Simulation summary

ZnTaNbO6 (space group Pbcn) was studied in DFT (r2SCAN), where its formation energy equals -2.7 eV per atom.